Computed values

r2SCAN with a full core hole gives an O atom (neighbours Ga at 1.83 Å (which has 4 O), Ga at 2.04 Å (5 O), Ga at 2.06 Å (5 O), Ga at 2.10 Å (5 O)) in amorphous InGaO_x (In/Ga = 1/2) (quenched, defect-free, sample ID 8, 1 eV broadening applied, energy calibrant: measured ZnO peak) (remark: such values missed their lab check; a learned potential made the glass) an oxygen K-edge photoabsorption onset (defined by σ reaching 0.25 Mb) of 532.97 eV, a centroid energy of the O K-edge absorption spectrum between 528 and 548 eV of 539.05 eV, an E_peak (O K-edge XAS, peak 1 of 2) of 534.8 eV and an energy of the 2nd of 2 peaks in the O K-edge XANES of 539.4 eV. r2SCAN with half a core hole predicts that an O atom (neighbours Ga at 1.79 Å (which has 4 O), Ga at 1.86 Å (4 O), Ga at 2.02 Å (5 O)) in amorphous 1:3:2 indium-gallium-zinc oxide (quenched, defect-free, sample ID 6, 1 eV broadening applied, energy calibrant: measured ZnO peak) (remark: such values missed their lab check; a learned potential made the glass) has an oxygen K-edge photoabsorption onset (defined by σ reaching 0.25 Mb) of 533.18 eV, a centroid energy of the O K-edge absorption spectrum between 528 and 548 eV of 539.30 eV, an E_peak (O K-edge XAS, peak 1 of 2) of 535.4 eV and an energy of the 2nd of 2 peaks in the O K-edge XANES of 541.6 eV.